Simulation summary

SiH4 adsorbed on Si-terminated MnP-type RhSi(011) (axes b < a < c) precovered with 4.4 CH2CHCH2 per nm², 1.58 nm² cell by rev-vdW-DF2 → intramolecular Si–H bond length of the adsorbed species 1.49 Å